First-principles data

According to harmonic transition-state theory on rev-vdW-DF2, the reaction SiI4* → SiI3* + I* on Si-terminated tetragonal MoSi2(112) precovered with 7.3 Si per nm² (1.24 nm² cell) (remark: this method missed its lab check on clean surfaces' barriers; the surface itself rearranges; the layer rearranges into a lower form than its reference; the search may have missed a lower arrangement of the layer) has a log10 kb (s⁻¹ per site, unit coverages) at 300 °C of -1.3.
At the harmonic transition-state theory on rev-vdW-DF2 level, the dissociation of SiBr* into Br* and Si* on Si-terminated C54 TiSi2(111) (remark: this method missed its lab check on barriers; the surface itself rearranges) shows a log10 kb (s⁻¹ per site, unit coverages) at 300 °C of 9.9.
At the harmonic transition-state theory on r2SCAN+rVV10//rev-vdW-DF2 level, the reaction HCl* + O* → OH* + Cl* on Mo(111) (remark: the same calculation in rev-vdW-DF2 missed its lab check on barriers; no saddle, as the path falls straight to the products; a reactant or product has no intact minimum) shows a log10 kb (s⁻¹ per site, unit coverages) at 300 °C of -2.7.